{"compound": "Nb3Mo5CN7", "space_group": "Pm", "system": "point defect C_N^{0} (site 3 of 7), 32 atoms per supercell", "method": "r²SCAN", "mean outward shift of the defect site's first shell of neighbours [Å]": -0.005, "largest shift of a host atom [Å]": 0.026}
{"compound": "Hf3TaRu2", "space_group": "P4/mmm", "system": "Na substituting for Hf (13-fold site), 1 in 12", "method": "r²SCAN", "density of states within about 0.4 eV of the Fermi level [states/eV per atom]": 0.584}
{"compound": "Co2ZrSi2", "space_group": "I4/mmm", "system": "Pd substituting for Co, 1 in 10", "method": "HSE", "substitution energy [eV]": -0.17}
{"compound": "CaMg3Bi3", "space_group": "R-3", "system": "neutral O interstitial, 28-atom cell, from the pure elements", "method": "r²SCAN", "remark": "doubtful: it includes the strain energy of another functional's geometry", "defect formation energy [eV]": -3.84}
{"compound": "In6AlP6As", "space_group": "P1", "system": "Se substituting for P (site 4 of 6), 1 in 12", "method": "r²SCAN", "calculated widest gap near the Fermi level [eV]": 0.996, "calculated gap between filled and empty levels [eV]": 0.000}
{"compound": "Sr2RuCuZn6", "space_group": "C2/m", "method": "r²SCAN", "calculated band gap [eV]": 0.00}
{"compound": "TlCuMnSe2", "space_group": "I-4m2", "system": "point defect V_Se^{0}, 25 atoms per supercell", "method": "r2SCAN+rVV10", "remark": "not the ground state", "net spin moment of the cell [μB]": 25, "largest spin moment on one atom [μB]": 4.455}
{"compound": "TaIrO4", "space_group": "C2/m", "system": "(100) surface, 11.9 Å thick", "method": "r²SCAN", "electron affinity [eV]": 5.37}